{"compound": "Al2GaScN4", "space_group": "P3m1", "method": "LDA", "remark": "without LO-TO splitting", "maximum zone-center phonon frequency (no LO-TO splitting) [cm⁻¹]": 777}
{"compound": "Ni2PtMo", "space_group": "Pmm2", "method": "r2SCAN", "volume [A^3/atom]": 12.9}
{"compound": "CaGe4O9", "space_group": "C2", "system": "+1% (010) biaxial strain", "method": "PBEsol", "εs": 14.7}
{"compound": "MnBaSO", "space_group": "P21/m", "method": "r2SCAN", "calculated band gap Eg [eV]": 1.97}